First-principles data

1. Au2Ge3 (space group P63/mmc): HSEsol electronic density of states near the Fermi level (within about 0.2 eV) 0.348 states/eV per atom
2. kotulskite (PdTe) (space group P6_3/mmc): optB88-vdW electronic density of states near the Fermi level (within about 0.2 eV) 0.522 states/eV per atom, average vF 5.605 10⁵ m/s
3. ordered AgCNTe0.75S0.25 (space group Pm), +4.5% isotropic strain within the (001) plane: r2SCAN (remark: doubtful) Im(ñ) at 589 nm 0.021
4. CaIrIn2 (space group Cmcm): r2SCAN formation energy from the elements -0.56 eV atom⁻¹
5. IrPt4Ag3 (space group P3m1): r2SCAN (remark: doubtful: it includes the strain energy of another functional's geometry) formation energy from the elements 0.11 eV atom⁻¹
6. CaPtGa6 (space group P4/mmm): PET-OMAD-S (machine-learned potential) V/N 18.6 Å3/atom
7. MoPt4 (space group R-3m): PBEsol elastic tensor component C33 474.0 GPa, elastic tensor component C44 69.57 GPa, VRH Poisson's ratio 0.367, polycrystalline longitudinal sound velocity 4.532 km/s, aggregate shear-wave velocity VS 2.079 km/s, Debye temperature from elastic constants 282.7 K
8. KNp2S6 (space group Immm): HISS computed band gap 0.00 eV